Crystal & Symmetry & Case & Theory & Shortest Cl-Mo distance [Å] & Shortest Cl-N distance [Å] & Distance of Cl from the nearest ideal Mo site (a vacated one) [Å] & Length of Cl's hop [Å] \\
\hline
orthorhombic MoN & Pnma & migration of the chlorine interstitial, relaxed state Cl sitting on a N site, N expelled, highest migration saddle along [010], Cl surrounded by 4 Mo and 4 N, host Mo atoms moved off lattice positions & DFT-r2SCAN & 2.06 & 2.35 & 1.32 & 2.31 \\